First-principles data

YLuAl2O6 (P-3m1), -2.4% biaxial strain in the (0001) plane / DFT-PBEsol / volume 11.1 Å³ per atom